1. ilmenite cadmium metastannate, point defect F_O, 1/24 substitution: HSE06 calculated largest eigenvalue gap in the neighborhood of the Fermi level 2.414 eV, calculated highest occupied to lowest unoccupied eigenvalue gap 0.000 eV; vs expt.: undoped CdSnO3 (ilmenite, R-3): band gap 3.07 eV
2. SrMgAu₂Ge₂ (space group C2/m), point defect In_Au, 1/8 substitution: HSE06 D(E) averaged from about 0.4 eV below to about 0.4 eV above EF 0.333 states/eV per atom